DFT results

Crystal  Symmetry  Theory  Energy relative to the P2/m phase [meV/atom]
MnFe3  P-6m2, no. 187  MEAM (force field)  19.83